Ga2Au3Cu4 in C2/m | r²SCAN | resistivity times mean free path along worst axis: 11.8 ×10⁻¹⁶ Ω m²
CdCsAs in P4/nmm | r²SCAN + spin-orbit coupling | valence spin splitting: 0.00 meV | valence spin splitting coefficient α: 0.00 eV Å | conduction spin splitting: 0.00 meV | conduction spin splitting coefficient α: 0.00 eV Å